Computed values

compound; case; method; remark; isotropic part of the 57Fe hyperfine tensor at the atom with the largest spin, charge state +2 [MHz]
interstitial iron near the Si(001)/SiO₂ interface (model 2); depth 1.5 Å in Si (interface 1), bonded to 4 O in charge state +2 and to 6 Si in charge state -2; HSE06; "one site in one model; the defect moves or rebonds away from this site; its depth differs with its charge; this method missed its lab check"; -25.5